Q: What does r²SCAN+rVV10 give for TiO2 (I41/amd)?
A: The theoretical bandgap energy is 2.47 eV.
Experiment gives TiO2 (rutile, P42/mnm) a band gap of 3.0 eV.